Task: estimate the DFT-r2SCAN result for Al7 Au3 Tm1 [R-3c].
Answer: shear modulus 68 GPa and Young's modulus 171 GPa

Q: What does the RPA on formation and cohesion (on r2SCAN's orbitals) give for La1 Ru2 Si2 [I4/mmm]?
A: The formation energy by the RPA is -0.82 eV per atom.

Task: estimate the r2SCAN+U result for F5 Li1 V1 [C2/c].
Answer: volume 12.2 Å³ per atom

Q: What does DFT-r2SCAN give for N5 Zr8 [P-4m2]?
A: The shear modulus is 86 GPa and the Young's modulus is 224 GPa.

Q: What does a photovoltaic cell's simulation (drift-diffusion, with HSE06's gap and AMSET on r2SCAN's bands) give for K2 Si1 Te4 Zn1 [I-42m]?
A: The cell efficiency under the laser at 405 nm is 30.3 %, the fill factor under the laser at 405 nm is 84 %, the short-circuit current per watt under the laser at 405 nm is 325 mA/W and the open-circuit voltage under the laser at 405 nm is 1.11 V.

Task: estimate the derived from r2SCAN and from the RPA on formation and cohesion (on r2SCAN's orbitals) result for wolframite-type gallium orthotantalate.
Answer: excess of the RPA's formation energy over the functional's 0.017 eV per atom

Task: estimate the DFT-r2SCAN result for Ge1 Ho1 Ti1 [P4/nmm] (remark: 4f moments left out).
Answer: net moment 0.16 μB per atom

Q: What does GW (G0W0@HSE06) give for anti-Ruddlesden-Popper Sr<sub>4</sub>Sb<sub>2</sub>O?
A: The calculated band gap is 2.13 eV.

Q: What does r2SCAN+rVV10 give for As1 Nb1 Te1 [Immm]?
A: The shear modulus is 59 GPa and the Young's modulus is 148 GPa.

Q: What does DFT-r2SCAN give for Ag3 Ni4 O12 Sc1 [Im-3]?
A: The bulk modulus is 218 GPa.

Task: estimate the DFT-r2SCAN result for the (001) facet of O2 Ti5 [C2/c].
Answer: work function 3.04 eV

Task: estimate the DFT-r2SCAN result for gamma-tellurium(IV) oxide.
Answer: net moment 0.00 μB per atom

Q: What does r2SCAN+U+rVV10 give for NiP<sub>4</sub>O<sub>11</sub> (nickel ultraphosphate) [P2<sub>1</sub>/c] (remark: the magnetic order is undecided)?
A: The largest atomic moment is 1.75 μB, the magnetisation is 0.12 T and the lead of parallel spins over the best other order is 0.0 meV per magnetic atom.

Task: estimate the r2SCAN+U result for Ca2CrO4 [Pna21] (remark: the magnetic order is undecided).
Answer: largest atomic moment 1.55 μB, magnetisation 0.00 T and lead of parallel spins over the best other order -2 meV per magnetic atom

Q: What does DFT-r2SCAN give for the (010) facet of monoclinic iron monogermanide?
A: The work function is 4.80 eV.

Q: What does DFT-HSE06 give for Cd4 Hg1 S5 [R3m]?
A: The calculated least direct gap is 1.54 eV.